First-principles data

crystal, system, functional, remark, stable charge with the Fermi level at the VBM of orthorhombic Hf0.5Zr0.5O2 [e]
an O vacancy with added N near the interface of orthorhombic Hf0.5Zr0.5O2(100) on amorphous SiO2, 0.7 Å into the orthorhombic Hf0.5Zr0.5O2 from interface 1, r2SCAN meta-GGA, one site in one model; shallow levels aren't counted; the defect moves or rebonds away from this site; includes a wider rearrangement of the stack; a more oxidized form may be more stable; its depth differs with its charge, 5